- tetragonal Ca1 Mg1 Y1 Zn1 (110) [P4mm, #99], d_slab = 7.6 Å: GGA-PBEsol electronic density of states near the Fermi level (within about 0.2 eV) 1.007 states/eV per atom
- Ca2LaCu [P4mm], (110) surface, 5.1 Å film: r2SCAN+SOC electronic density of states near the Fermi level (within about 0.2 eV) 0.879 states/eV per atom
- Ti4Co3 [P63/m], (0001) surface, 6.3 Å film: GGA-PBEsol electronic density of states near the Fermi level (within about 0.2 eV) 1.263 states/eV per atom
- tetragonal In3 Sr4 Zn1 [P4/mmm, #123]: r2SCAN+D4 electronic density of states near the Fermi level (within about 0.2 eV) 0.628 states/eV per atom
- ScZr3Cu4 [P4/mmm], (110) surface, 11.3 Å film: r2SCAN-L electronic density of states near the Fermi level (within about 0.2 eV) 1.203 states/eV per atom
- tetragonal In3 Te1 [P4/mmm, #123]: HSE03 (remark: doubtful) electronic density of states near the Fermi level (within about 0.2 eV) 0.245 states/eV per atom
- tetragonal Np1 O1 S1 (100) [P4/nmm, #129], d_slab = 9.4 Å: GGA-PBEsol (remark: doubtful) electronic density of states near the Fermi level (within about 0.2 eV) 1.967 states/eV per atom, spin polarization near the Fermi level 100 %
- hexagonal Ag1 Pd1 Zr1 (11-20) [P6₃/mmc, #194], d_slab = 9.4 Å: r²SCAN electronic density of states near the Fermi level (within about 0.2 eV) 0.861 states/eV per atom
- tetragonal Al3 Co2 (101) [I4/mmm, #139], d_slab = 8.6 Å: HSE06 electronic density of states near the Fermi level (within about 0.2 eV) 0.240 states/eV per atom, spin polarization near the Fermi level 25.26 %, highest spin moment of any atom 1.628 μB
- Mg4In5Ga [P-1], (100) surface, 10.2 Å film: r²SCAN electronic density of states near the Fermi level (within about 0.2 eV) 0.426 states/eV per atom
- tetragonal Co2 Ga2 Sr1 (100) [P4/nmm, #129], d_slab = 10.4 Å: GGA-PBEsol electronic density of states near the Fermi level (within about 0.2 eV) 0.746 states/eV per atom, spin polarization near the Fermi level -27.87 %, highest spin moment of any atom 1.115 μB
- rhombohedral B2 W1 (10-11) [R-3m, #166], d_slab = 12.3 Å: r²SCAN electronic density of states near the Fermi level (within about 0.2 eV) 0.280 states/eV per atom